When tetragonal P4mm PbTiO3 (001) grown on a SrO-terminated SrRuO3(001) bottom electrode and capped with an Ir(001) top electrode, in short circuit (17 cation planes ending in TiO2, cubic perovskite SrRuO3 and fcc Ir electrodes coherently matched to the film, abrupt single-domain model, P pointing from the top interface toward the bottom after self-switching from the opposite polarity) is calculated with r2SCAN+rVV10 (remark: not checked against measurements), the out-of-plane strain ε_zz in the middle of the film (vs. bulk at the same in-plane lattice constants) is -1.9 % and the average out-of-plane polar displacement of cations relative to anions in the bulk is 0.41 angstrom. We ran r2SCAN+rVV10 on a wurtzite-phase Zn0.67Mg0.33O (0001) layer between two grounded Ti-terminated TiC (111) contacts (8 cation layers thick, ordered alloy with zigzag minority-cation chains, rock-salt TiC strained to match the film, single domain) (remark: not checked against measurements; the electrode is strained by up to 6.1%; an interface reacted) and found that its out-of-plane strain ε_zz in the middle of the film (vs. bulk at the same in-plane lattice constants) is 0.5 %. We ran r2SCAN+rVV10 on a short-circuited SrMoO3/KNbO3/SrMoO3 (001) capacitor with a tetragonal P4mm film and SrO-terminated electrodes (17 cation planes thick, ending in NbO2, cubic perovskite SrMoO3 strained to fit the film, started as one domain, polarity named as it started) (remark: not checked against measurements; the film split into two opposed domains, so its polarization and field are only means) and found that its out-of-plane strain ε_zz in the middle of the film (vs. bulk at the same in-plane lattice constants) is -1.0 %. When a short-circuited SrRuO3/PbTiO3/SrRuO3 (001) capacitor with a tetragonal P4mm film and RuO2-terminated electrodes (PbO-terminated film of 17 cation planes between cubic perovskite SrRuO3 electrodes strained to fit it, abrupt single-domain, a full Ca layer substituting the film's top terminal cations, P pointing toward the bottom electrode) is calculated with r2SCAN+rVV10 (remark: not checked against measurements), the out-of-plane strain ε_zz in the middle of the film (vs. bulk at the same in-plane lattice constants) is -3.0 % and the average out-of-plane polar displacement of cations relative to anions in the bulk is 0.41 angstrom. We ran r2SCAN+rVV10 on a short-circuited IrAl/PbZr0.5Ti0.5O3/IrAl (001) heterostructure with Ir-terminated IrAl and with PbZr0.5Ti0.5O3 in the tetragonal P4mm phase (16 cation planes thick, ending in (Zr,Ti)O2 below and PbO above, ordered alloy, CsCl-type IrAl strained to fit the film, abrupt single-domain model, polarized away from the top interface) (remark: not checked against measurements; the electrode is strained by up to 5.7%) and found that its out-of-plane strain ε_zz in the middle of the film (vs. bulk at the same in-plane lattice constants) is -1.1 %. We ran r2SCAN+rVV10 on a shorted capacitor of tetragonal (P4mm) KNbO3 (001) between Fe(001) electrodes (17 cation planes thick, ending in NbO2, bcc Fe strained to fit the film, abrupt single-domain model) (remark: not checked against measurements) and found that its out-of-plane strain ε_zz in the middle of the film (vs. bulk at the same in-plane lattice constants) is -1.2 % and its average out-of-plane polar displacement of cations relative to anions in the bulk is 0.14 angstrom.